According to r2SCAN+rVV10, Zn5 cluster on W(110) (energetically best mounded or standing shape) has a shortest Zn-Zn internuclear distance in the cluster of 2.45 angstrom, a shortest distance to a surface W atom of 2.57 angstrom, a total Bader charge of the cluster of -0.34 e, a Hirshfeld-partitioned net spin moment on the supported cluster of 0.0 μB and a binding energy of the cluster to the surface, relative to the free cluster in the same frozen geometry (positive if bound) of 8.76 eV.